Simulation summary

[vdW-DF-cx] FeAlSn (No. 107), +0.75% biaxial strain parallel to (001): net spin moment = 0.33 μB/atom
[r²SCAN] CrRuFeAl (F-43m): net spin moment = 0.76 μB/atom
[GGA-PBEsol] Lu₂Ni₃MnGe₄ (No. 115) (remark: doubtful): net spin moment = 0.17 μB/atom
[GGA-PBEsol] K2MnS2 (Ibam), -0.75% uniaxial strain along [100]: net spin moment = 1.00 μB/atom
[GGA-PBEsol] BaNi4InO7 (F-43m), spins tetrahedral: net spin moment = 0.00 μB/atom
[r²SCAN] Sc₂Ru₃Co (No. 166), uniaxial [0001] strain of +2%, laterally clamped: net spin moment = 0.15 μB/atom
[r²SCAN] Fe₅Ge (No. 164), +1% (11-20) biaxial strain, out-of-plane dimension fixed: net spin moment = 2.07 μB/atom
[GGA-PBEsol] Re₃FePdNi₃ (No. 99), constrained to the Co₃FePdNi₃ lattice: net spin moment = 0.34 μB/atom